Simulation summary

Ir(100) with adsorbed CH₃C(CH)OH by rev-vdW-DF2 => Bader charge on the adsorbate (net) -0.26 e, ΔΦ (after minus before adsorption) at one adsorbate per 1.19 nm² -0.68 eV, maximum harmonic vibrational wavenumber of the adsorbate 3483 cm^-1
CHCHCHCHCH adsorbed on Co/Si-terminated CoSi2(110) by rev-vdW-DF2 => Bader charge on the adsorbate (net) -1.68 e, ΔΦ (after minus before adsorption) at one adsorbate per 1.21 nm² -0.36 eV, maximum harmonic vibrational wavenumber of the adsorbate 3051 cm^-1
Si₂H₆ adsorbed on Si-terminated Mo₃Si(110) precovered with 17.7 F per nm², supercell area of 1.35 nm² by rev-vdW-DF2 (remark: the surface itself rearranges; it may split as it lands) => Bader charge on the adsorbate (net) 0.04 e, Δφ on adsorption -0.04 eV, maximum harmonic vibrational wavenumber of the adsorbate 2173 cm^-1
Sc(Me-amd)3 adsorbed on Al/Sc-terminated Al3Sc(111) precovered with 15.3 Al per nm², 2.03 nm² cell, Me-amd: N,N'-dimethylacetamidinate by rev-vdW-DF2 (remark: the surface itself rearranges; the layer rearranges into a higher form than its reference, and a lower one may exist) => Bader charge on the adsorbate (net) -0.43 e, Δφ on adsorption -1.37 eV, maximum harmonic vibrational wavenumber of the adsorbate 3064 cm^-1
HCN on the Al-precovered (14.3 atoms nm⁻²), Al/Co-terminated CoAl(110) surface, supercell area of 0.91 nm² by rev-vdW-DF2 => Bader charge on the adsorbate (net) -2.79 e, Δφ on adsorption 0.09 eV, maximum harmonic vibrational wavenumber of the adsorbate 2946 cm^-1
Pt(111) with adsorbed CCHCHCHO by rev-vdW-DF2 => Bader charge on the adsorbate (net) -0.35 e, ΔΦ (after minus before adsorption) at one adsorbate per 1.29 nm² -0.58 eV, maximum harmonic vibrational wavenumber of the adsorbate 3024 cm^-1
SiH₃ on Co/Si-terminated CoSi(100) with 3.4 preadsorbed CH₂CHCH₂ per nm², supercell area of 1.17 nm² by rev-vdW-DF2 (remark: the layer rearranges into a higher form than its reference, and a lower one may exist) => Bader charge on the adsorbate (net) -0.02 e, Δφ on adsorption 0.08 eV, maximum harmonic vibrational wavenumber of the adsorbate 2098 cm^-1
NH₂ on Ru(101̄5) in the presence of preadsorbed EtCp (1.8 ligands/nm²), supercell area of 1.69 nm² by rev-vdW-DF2 => Bader charge on the adsorbate (net) -0.36 e, Δφ on adsorption -0.18 eV, maximum harmonic vibrational wavenumber of the adsorbate 3436 cm^-1
Ni(CO)₃/Ni₂Al₃(101̄1) (Al-terminated) by rev-vdW-DF2 (remark: a bond is so stretched that an adsorbate may be little more than its pieces; some starts fell apart, so it may be short-lived) => Bader charge on the adsorbate (net) -3.63 e, ΔΦ (after minus before adsorption) at one adsorbate per 1.21 nm² 0.49 eV, maximum harmonic vibrational wavenumber of the adsorbate 1991 cm^-1
WCl₅ adsorbed on the clean m-HfO₂(001) surface, adsorbed without dissociation, 0.95/nm² by r2SCAN+rVV10 (remark: the surface is metastable, as it has a lower form; at best metastable, as a reacted form is lower in r2SCAN+rVV10) => Bader charge on the adsorbate (net, positive for electron loss) -0.37 e, vacuum energy level shift on adsorption 0.13 eV, unsigned net spin moment of the adsorbate by Hirshfeld population analysis 1.00 μB
Hf(NMe2)4 adsorbed on fluorinated bixbyite In2O3(111), with 10.1 F per nm², adsorbed without dissociation, 0.56/nm² by r2SCAN+rVV10 (remark: the gap nearly closes, so it's sensitive to the cell and method; one of several forms of this termination; a bond of the surface opens) => Bader charge on the adsorbate (net, positive for electron loss) 0.52 e, vacuum energy level shift on adsorption -0.94 eV
CoCp2 adsorbed on bare hexagonal La2O3(0001), adsorbed without dissociation, 0.83/nm² by r2SCAN+rVV10 => Bader charge on the adsorbate (net, positive for electron loss) 0.02 e, vacuum energy level shift on adsorption -0.58 eV, unsigned net spin moment of the adsorbate by Hirshfeld population analysis 0.96 μB
SiH₃ adsorbed on Si-terminated TaSi₂(101̄2) precovered with 17.7 Ta per nm², supercell area of 1.53 nm² by rev-vdW-DF2 (remark: an adsorbed state may be short-lived; the layer has a lower arrangement that the search missed) => Bader charge on the adsorbate (net) -0.77 e, Δφ on adsorption 0.06 eV, maximum harmonic vibrational wavenumber of the adsorbate 2113 cm^-1
graphite(0001) with adsorbed WF₆, adsorbed without dissociation, 0.77/nm² by r2SCAN+rVV10 => Bader charge on the adsorbate (net, positive for electron loss) -0.19 e, ΔΦ 0.88 eV
Si2Cl6 adsorbed on Si-terminated PtSi(011) (axes b < a < c) precovered with 3.8 PF3 per nm², 1.58 nm² cell by rev-vdW-DF2 (remark: the layer has a lower arrangement that the search missed) => Bader charge on the adsorbate (net) 0.02 e, Δφ on adsorption -0.05 eV, maximum harmonic vibrational wavenumber of the adsorbate 594 cm^-1
MoH2(EtCp)2 adsorbed on Mo(110) precovered with 9.1 CO per nm², 1.75 nm² cell by rev-vdW-DF2 (remark: an adsorbate's ring lies on the surface, and has nearly left its metal; an adsorbed state may be short-lived) => Bader charge on the adsorbate (net) -0.42 e, Δφ on adsorption -1.29 eV, maximum harmonic vibrational wavenumber of the adsorbate 3167 cm^-1
atomic I on CO-precovered (8.6 nm⁻²) Ni/Si-terminated NiSi(111), supercell area of 1.16 nm² by rev-vdW-DF2 (remark: the surface itself rearranges; the layer rearranges into a higher form than its reference, and a lower one may exist) => Bader charge on the adsorbate (net) -0.36 e, Δφ on adsorption 0.02 eV, maximum harmonic vibrational wavenumber of the adsorbate 135 cm^-1
atomic H adsorbed on Al/Ir-terminated IrAl(110) precovered with 4.9 I per nm², 1.02 nm² cell by rev-vdW-DF2 => Bader charge on the adsorbate (net) -0.13 e, Δφ on adsorption 0.16 eV, maximum harmonic vibrational wavenumber of the adsorbate 2014 cm^-1
HCl adsorbed on Ni-terminated δ-Ni2Si(100) (axes b < a < c) precovered with 9.6 SiCl per nm², 1.05 nm² cell by rev-vdW-DF2 => Bader charge on the adsorbate (net) -0.01 e, Δφ on adsorption 0.24 eV, maximum harmonic vibrational wavenumber of the adsorbate 2767 cm^-1
O₃ adsorbed on hydroxylated tetragonal SrTiO₃(001), SrO-terminated, with 3.3 OH bridging two Sr and 3.3 lattice OH per nm², adsorbed without dissociation, 0.83/nm² by r2SCAN+rVV10 (remark: the gap nearly closes, so it's sensitive to the cell and method; the real surface's reconstruction is left out; the surface is metastable, as it has a lower form; at best metastable, as a reacted form is lower in r2SCAN+rVV10) => Bader charge on the adsorbate (net, positive for electron loss) -0.59 e, vacuum energy level shift on adsorption 0.49 eV, unsigned net spin moment of the adsorbate by Hirshfeld population analysis 0.58 μB
Rh(C₂H₄)₂(acac)* on Rh(211) with 7.3 pre-adsorbed CO* per nm², 1.78 nm² cell, acac: acetylacetonate by rev-vdW-DF2 => Bader charge on the adsorbate (net) 0.42 e, Δφ on adsorption -1.32 eV, maximum harmonic vibrational wavenumber of the adsorbate 3151 cm^-1
Hf(NMe2)4 adsorbed on GaN(0001), with three F for every four top Ga atoms, adsorbed without dissociation, 0.95/nm² by r2SCAN+rVV10 (remark: partly dissociated, with a bond stretched by over 18%; the slab has an unscreened polarization field; a bond of the surface opens) => Bader charge on the adsorbate (net, positive for electron loss) 0.60 e, vacuum energy level shift on adsorption -1.39 eV
ZnEt2 adsorbed on bare β-Si3N4(10-10), adsorbed without dissociation, 0.76/nm² by r2SCAN+rVV10 (remark: at best metastable, as a reacted form is lower in r2SCAN+rVV10) => Bader charge on the adsorbate (net, positive for electron loss) -0.02 e, vacuum energy level shift on adsorption -0.08 eV
SiMe3Cl adsorbed on AlN(0001), with three F for every four top Al atoms, adsorbed without dissociation, 1.00/nm² by r2SCAN+rVV10 (remark: the slab has an unscreened polarization field; at best metastable, as a reacted form is lower in r2SCAN+rVV10; a bond of the surface opens) => Bader charge on the adsorbate (net, positive for electron loss) 0.05 e, vacuum energy level shift on adsorption -0.46 eV
iPrOH adsorbed on bare rutile TiO2(110), coverage 0.87 per nm², intact by r2SCAN+rVV10 => Bader charge on the adsorbate (net, positive for electron loss) 0.09 e, vacuum energy level shift on adsorption -0.90 eV
RuCp2 adsorbed on TiN(111), with a full layer of F in the places of the next N, adsorbed without dissociation, 1.08/nm² by r2SCAN+rVV10 (remark: an idealized termination) => Bader charge on the adsorbate (net, positive for electron loss) 0.02 e, ΔΦ -0.05 eV
hexafluorobutadiene adsorbed on bare Pd(111), coverage 0.95 per nm², intact by r2SCAN+rVV10 => Bader charge on the adsorbate (net, positive for electron loss) -0.40 e, ΔΦ 0.47 eV
dmap adsorbed on Al/Cu-terminated η2-CuAl(001) (axes b < c < a), dmap: 1-dimethylamino-2-propoxide by rev-vdW-DF2 => Bader charge on the adsorbate (net) -1.01 e, ΔΦ (after minus before adsorption) at one adsorbate per 1.23 nm² -1.14 eV, maximum harmonic vibrational wavenumber of the adsorbate 3025 cm^-1
Si₂Cl₆ adsorbed on Si-terminated IrSi(011) (axes b < a < c) precovered with 7.6 Si per nm², supercell area of 1.57 nm² by rev-vdW-DF2 => Bader charge on the adsorbate (net) -0.09 e, Δφ on adsorption 0.00 eV, maximum harmonic vibrational wavenumber of the adsorbate 582 cm^-1
AlH(CH₃) on Al-terminated RuAl(100) with 6.5 preadsorbed CH₃ per nm², supercell area of 1.07 nm² by rev-vdW-DF2 => Bader charge on the adsorbate (net) 0.30 e, Δφ on adsorption -0.19 eV, maximum harmonic vibrational wavenumber of the adsorbate 3053 cm^-1
(benzene)(1,3-cyclohexadiene)ruthenium adsorbed on bare Cu2O(111), adsorbed without dissociation, 0.81/nm² by r2SCAN+rVV10 (remark: partly dissociated, with a bond stretched by over 18%; the surface is metastable, as it has a lower form) => Bader charge on the adsorbate (net, positive for electron loss) 0.15 e, vacuum energy level shift on adsorption -1.06 eV
adsorbed CH₃N(CH₂)CH₂ on θ-CuAl₂(101) with mixed Al/Cu termination by rev-vdW-DF2 => Bader charge on the adsorbate (net) -1.19 e, ΔΦ (after minus before adsorption) at one adsorbate per 1.41 nm² -0.46 eV, maximum harmonic vibrational wavenumber of the adsorbate 3023 cm^-1